DFT results

At the r2SCAN+rVV10 level, NbRuNiAl in I-4m2 shows a density of states within about 0.2 eV of the Fermi energy of 0.604 states/eV per atom and an avg. Fermi velocity v<sub>F</sub> of 2.496 10⁵ m/s. According to PBEsol+SOC, EuCd<sub>2</sub>Sb<sub>2</sub> in P-3m1 has a density of states within about 0.2 eV of the Fermi energy of 0.783 states/eV per atom, a maximum spin magnetic moment on a single atom of 6.569 Bohr magnetons and a maximum on-site orbital magnetic moment (absolute value) of 0.209 Bohr magnetons. At the hybrid DFT (HSE06) level, Pd<sub>6</sub>NiAl<sub>2</sub> in Fmmm shows a density of states within about 0.2 eV of the Fermi energy of 0.386 states/eV per atom. At the DFT (PBEsol) level, the (11-20) surface of PdAu3In3Sn3 in P3m1 (4.4 Å film) shows a density of states within about 0.2 eV of the Fermi energy of 0.597 states/eV per atom. According to rev-vdW-DF2, Ge2Rh2U in No. 129 (remark: not the ground state) has a density of states within about 0.2 eV of the Fermi energy of 1.806 states/eV per atom, a spin polarisation in the vicinity of the Fermi level of 62.14 % and a maximum spin magnetic moment on a single atom of 1.909 Bohr magnetons. At the MS0 level, the (0001) face of Ta in P6<sub>3</sub>/mmc (d<sub>slab</sub> = 9.3 Å) shows a density of states within about 0.2 eV of the Fermi energy of 1.248 states/eV per atom. According to DFT (r2SCAN), GdCu<sub>2</sub>Ge<sub>2</sub> in I4/mmm has a density of states within about 0.2 eV of the Fermi energy of 0.228 states/eV per atom, a spin polarisation in the vicinity of the Fermi level of -4.29 % and a maximum spin magnetic moment on a single atom of 6.814 Bohr magnetons. At the optPBE-vdW level, the (001) face of InSnSe<sub>3</sub> in P-1 (d<sub>slab</sub> = 14.4 Å) shows a density of states within about 0.2 eV of the Fermi energy of 0.292 states/eV per atom. At the hybrid DFT (HSE06) level, the (110) face of LaScPd<sub>2</sub> in P4/mmm (d<sub>slab</sub> = 11.9 Å) shows a density of states within about 0.2 eV of the Fermi energy of 0.639 states/eV per atom. According to DFT (PBEsol), Cr<sub>3</sub>C<sub>2</sub> in R-3c has a density of states within about 0.2 eV of the Fermi energy of 1.160 states/eV per atom. At the r2SCAN+SOC level, the (10-11) face of Mg<sub>6</sub>PtAg<sub>2</sub> in P-3m1 (d<sub>slab</sub> = 14.7 Å) shows a density of states within about 0.2 eV of the Fermi energy of 0.381 states/eV per atom. According to DFT (LDA), the (100) face of CuClI in P-1 (d<sub>slab</sub> = 16.2 Å) has a density of states within about 0.2 eV of the Fermi energy of 0.951 states/eV per atom. At the rVV10 level, ZrSn<sub>2</sub>Se<sub>6</sub> in P-31m (remark: doubtful: it relaxed to a cell whose proportions differ from the given one's by over 8%) shows a density of states within about 0.2 eV of the Fermi energy of 0.360 states/eV per atom, a Hill shear modulus of 13.46 GPa, a Young's modulus (Voigt–Reuss–Hill average) of 35.69 GPa, a c<sub>11</sub> of 78.71 GPa, a c<sub>12</sub> of 29.64 GPa and a c<sub>13</sub> of 22.32 GPa. At the DFT (PBEsol) level, Mg4In3 in Immm shows a density of states within about 0.2 eV of the Fermi energy of 0.400 states/eV per atom. According to hybrid DFT (HSE06), the (11-20) face of Zr<sub>4</sub>CuC<sub>2</sub>N in R-3m (d<sub>slab</sub> = 4.9 Å) has a density of states within about 0.2 eV of the Fermi energy of 0.344 states/eV per atom. At the HISS+SOC level, the (100) face of LaRuCoB<sub>2</sub> in I-4m2 (d<sub>slab</sub> = 7.5 Å) shows a density of states within about 0.2 eV of the Fermi energy of 0.344 states/eV per atom. At the hybrid DFT (HSE06) level, the (100) surface of MgPt5Pd2 in I4/mmm (9.7 Å film) (remark: doubtful: the k-mesh, or the interpolation on it, may be too coarse) shows a density of states within about 0.2 eV of the Fermi energy of 0.726 states/eV per atom. At the hybrid DFT (HSE06) level, the (110) face of Ti<sub>2</sub>CoGa in P4/mmm (d<sub>slab</sub> = 3.9 Å) shows a density of states within about 0.2 eV of the Fermi energy of 0.520 states/eV per atom. At the DFT (PBEsol) level, the (100) face of TiV<sub>5</sub> in Cmmm (d<sub>slab</sub> = 8.6 Å) shows a density of states within about 0.2 eV of the Fermi energy of 1.667 states/eV per atom. According to HSE12s, the (11-20) face of MgYbGa<sub>4</sub> in P-6m2 (d<sub>slab</sub> = 8.7 Å) has a density of states within about 0.2 eV of the Fermi energy of 0.364 states/eV per atom. At the DFT (PBEsol) level, the (100) face of Ta<sub>4</sub>CS<sub>5</sub> in C2/m (d<sub>slab</sub> = 7.3 Å) shows a density of states within about 0.2 eV of the Fermi energy of 0.280 states/eV per atom. At the TM level, IrRhPd in P-3m1 shows a density of states within about 0.2 eV of the Fermi energy of 1.297 states/eV per atom. According to r2SCAN+SOC, the (001) face of ScHfZr<sub>2</sub> in Pnma (d<sub>slab</sub> = 19.2 Å) has a density of states within about 0.2 eV of the Fermi energy of 0.869 states/eV per atom. According to DFT (r2SCAN), the (001) face of Ir<sub>6</sub>CoGa<sub>5</sub> in Immm (d<sub>slab</sub> = 12.7 Å) has a density of states within about 0.2 eV of the Fermi energy of 0.334 states/eV per atom, a spin polarisation in the vicinity of the Fermi level of -1.83 % and a maximum spin magnetic moment on a single atom of 2.201 Bohr magnetons.